Computed values

We ran HSE06 on HgSc4As4Se (R3m) (+3% uniaxial strain along [11-20]) and found that its calculated E_g^dir is 2.118 eV, its ΔE vs. the undeformed cell is 1.996 meV atom⁻¹ and its σ (uniaxial, tension positive) is 0.688 GPa. When Pb4SSe2Te (No. 160) (+3% biaxial strain parallel to (11-20)) is calculated with HSE06, the calculated E_g^dir is 1.180 eV, the ΔE vs. the undeformed cell is 10.48 meV atom⁻¹ and the half-trace of the in-plane stress tensor (compression negative) is 1.706 GPa. When the barium ruthenium nitride Ba2RuN2 (No. 139) is calculated with SCAN+rVV10 (remark: doubtful: the gap is so narrow that the bands may be crossed or inverted), the calculated E_g^dir is 0.088 eV. We ran HSE06 on SnSiO4 (No. 65) (under 15 GPa) and found that its calculated E_g^dir is 4.945 eV. We ran evGW0@r2SCAN on SrCaNCl (No. 186) and found that its calculated E_g^dir is 3.854 eV. We ran DD-RSH-CAM on the lithium titanium rhodium germanide LiTiRhGe (No. 216) and found that its calculated E_g^dir is 2.102 eV. We ran PBEsol on BaGeAs2O8 (No. 12) (+1% (001) biaxial strain, out-of-plane dimension fixed) and found that its calculated E_g^dir is 3.009 eV. We ran HISS on beta-Al2TiO5 (No. 63) and found that its calculated E_g^dir is 5.802 eV. We ran r2SCAN+D3(BJ) on HfZrS3Te (No. 8) and found that its calculated E_g^dir is 0.292 eV. We ran HSE06 on Hf2P2Se (P-3m1) and found that its calculated E_g^dir is 0.974 eV. When Ba2LuPO6 (No. 225) (+1.6% (001) biaxial strain, out-of-plane dimension fixed) is calculated with HISS+SOC, the calculated E_g^dir is 7.007 eV, the ΔE vs. the undeformed cell is 8.169 meV atom⁻¹ and the half-trace of the in-plane stress tensor (compression negative) is 6.324 GPa. We ran PBEsol+U+SOC on the magnesium mercury zinc telluride Mg2HgZnTe4 (No. 25) (with the lattice vectors of Cd2HgZnTe4) and found that its calculated E_g^dir is 0.670 eV. When FrCs2I3Br6 (C2/m) (on the lattice of FrCs2I3Cl6) is calculated with HSE06, the calculated E_g^dir is 2.769 eV. When Pb2SnSSe2 (No. 107) is calculated with B3LYP, the calculated E_g^dir is 1.007 eV. When the zinc gallium aluminum oxide Zn2Ga3AlO8 (No. 166) is calculated with WC, the calculated E_g^dir is 3.082 eV. When the cesium lithium magnesium sulfide CsLiMgS2 (No. 12) is calculated with GW (G₀W₀@HSE06), the calculated E_g^dir is 5.220 eV.